Computed values

According to HSE06 (relaxed in HSE06) + transition-state theory with r²SCAN prefactors, H_i in a-In-Ga-Zn-O (In:Ga:Zn = 3:2:1) (S5 (174-atom structural model)) (remark: a learned potential made the glass; the activation energy is too high, to judge by measurements) has a log10 of the diffusion pre-exponential factor D_0 in cm²/s, charge state +1, 100 to 400 °C of -2.5.
At the r²SCAN on r²SCAN+rVV10 geometries level, an O atom (in C3MnO3; bonded to C; one of 3 alike) of the adsorbed product of the step O-H* + Mn(MeCp)(CO)3 → O-Mn(CO)3* + MeCpH on α-cristobalite SiO2(101) with 4.9 single silanols per nm² (coverage 0.61 per nm²) (remark: the product may have lower forms) shows an O Bader charge (ground state) of -1.16 e, a q_Bader(O) with the core hole (hole charge included) of -0.68 e, a change in adsorbate Bader electron population from the ground state to the core-hole state (overestimates electron transfer) of 0.22 and a difference between the highest and lowest initial-state O 1s shifts of like atoms of 0.15 eV.
According to r2SCAN, an H atom (neighbours In at 1.87 Å (which has 5 O), In at 1.96 Å (6 O); nearest O at 2.39 and 2.44 Å) at an O vacancy with one H 2.5 Å away (charge 0; as H on metal; the missing O was bonded to 1 In and 3 Ga; the metals nearest to the vacant site are Ga at 1.8 Å, Ga at 2.0 Å, Ga at 2.3 Å, In at 2.6 Å and Ga at 3.2 Å) in amorphous oxide of In and Ga in the atomic ratio 1:2 (remark: a learned potential made the glass; this form is never the stable one in HSE06) has an integrated s spin density within the atom's PAW sphere of 0.013 electrons.
At the r2SCAN level, a Ga atom (bonded to 4 O; 3.29 Å from the defect) at an O vacancy holding two H (charge +2; as one H on metal and a hydroxyl; the missing O was bonded to 2 Ga and 2 Zn; nearest metals Ga at 1.9 Å, Zn at 1.9 Å, Ga at 2.4 Å, Zn at 2.5 Å and Zn at 3.3 Å) in amorphous Ga-Zn oxide (Ga:Zn = 2:1) (remark: such values missed their lab check; a learned potential made the glass) shows a NQCC C_Q for Ga-71 of 29.7 MHz and an asymmetry parameter of the nuclear quadrupole interaction of 0.23.